ordered Hf$_{0.5}$Zr$_{0.5}$O$_2$ (Pc, monoclinic), Sb-on-Hf substitution, N↑ − N↓ equivalent to 1 μB at q = -2 and 0 μB at q = -3, higher-lying local minimum at q = -2 | r²SCAN (remark: one charge is never the lowest (negative U); the same atoms are lower as another defect; the host also self-traps holes; such energies were too low in their lab check) | vertical emission energy for radiative hole capture at charge state -3 2.79 eV